Computed values

[HSE06 ΔSCF on r2SCAN+rVV10 geometries] HfO2(-111) (monoclinic, hydroxylated, 2.3 terminal OH nm⁻² + 2.3 bridging OH nm⁻²), W atom (in Cl5W; bonded to 5 Cl, and to O of the surface) of reacted WCl6 (split into Cl5W (on Hf and O) and Cl (on Hf)), coverage = 0.76/nm2 (remark: its lab check passed, but had no case like this; its calibration, in a metal, may not carry over; other products may be lower; less sure, as electrons probably drifted into a level that the hole pulls down; functionals disagree widely; less sure for a transition metal in a compound): core-level W 4f7/2 binding energy (from the vacuum level of the adsorbate-free surface, calibrated to one measured line) = 41.55 eV
[RPBE ΔSCF on r2SCAN+rVV10 geometries] bare W(110), surface W atom (bonded to 10 W, and to Cl and Ti of the adsorbate; 0.1 Å above the adsorbate-free surface's top heavy atom; one of 2 alike) beside the adsorbed product of the step TiCl3* → TiCl2* + Cl* (earlier: TiCl4 dissociates at its bond to Cl), coverage 0.88 per nm² (remark: its lab check passed, but had no case like this; the product may have lower forms): core-level W 4f7/2 binding energy (from the Fermi level, calibrated to one measured line) = 31.34 eV, core-level W 4f7/2 binding-energy shift (relative to the substrate's own line) = -0.05 eV